Simulation summary

formula; space group; system; theory; remark; result
La6In2GaGe; No. 22; -; LAK; doubtful: it includes the strain energy of another functional's geometry; formation energy -0.60 eV per atom
TaNb2Mo9; No. 71; -; PBEsol; -; "longitudinal speed of sound in a polycrystal 6.177 km/s; transverse speed of sound in a polycrystal 3.249 km/s; elastic Debye temperature 431.1 K"
ZnAl2O4 spinel; -; hafnium-on-aluminum substitution, 1 in 16; r2SCAN; -; "lattice constant a 8.156 Å; mean distance from the doped site to its 6 nearest neighbours 2.086 Å; change in volume per atom 2.855 %"
WPt6Cu5; No. 65; -; SevenNet-l3i5 (machine-learned potential); -; volume 14.2 Å³ per atom
TiV5; No. 65; (100) face, 8.6 Å film; PBEsol; -; work function 4.81 eV
ZrTi2Te6; No. 162; sheet, 1 layer; rev-vdW-DF2; -; work function 5.05 eV
Hg4N2ICl; No. 194; -; PBEsol; -; "shear modulus (Hill average) 11.92 GPa; Young's modulus (Hill average) 33.46 GPa; elastic constant C11 69.33 GPa; elastic constant C12 47.85 GPa; elastic constant C13 46.71 GPa; elastic constant C33 108.1 GPa"
Fe3N2; No. 62; (100) face, 5.7 Å film; HSE06; -; magnetic moment 1.77 μB per atom
Sc4RuZnGa2; No. 166; -; PET-OMat-S (machine-learned potential); -; bulk modulus 93 GPa
HfSiO4; No. 141; -; LDA; doubtful; electron effective mass 3.05 electron masses
FeRu2Sn3; Imma; -; PET-OMat-S (machine-learned potential); -; formation energy -0.07 eV per atom
Ba3Pt7B2; No. 12; -; PBEsol; -; density of states within about 0.4 eV of the Fermi level 0.281 states/eV per atom
TiNbWAl; No. 216; neutral tungsten on the niobium site, 32-atom cell; HISS; -; density of states within about 0.4 eV of the Fermi level 0.467 states/eV per atom
AuCu3-type UAl3; -; (111) face, 4.9 Å film; LDA; "not the ground state; doubtful: it includes the strain energy of another functional's geometry"; surface energy 1.71 J/m²
Ta7Mo; R-3m; neutral Ta-on-Mo antisite, 32-atom cell, Mo-rich; HSE06; doubtful: it includes the strain energy of another functional's geometry; formation energy 0.39 eV
BaRhCu2; No. 166; (11-20) face, 8.5 Å film; rev-vdW-DF2; -; work function 3.50 eV